Simulation summary

Na interstitial defect in hydrogenated amorphous silicon nitride with excess Si (SiN:H, 13 at.% H), charge 0, mean over cells
functional: DD-PBE0 on r2SCAN geometries
remark: not checked against measurements; the glass is a bond-switching model; charge or spin leaves the guest in some cells; a lower path may be missing
effective migration barrier over 10 Å, measured from the lowest site: 2.37 eV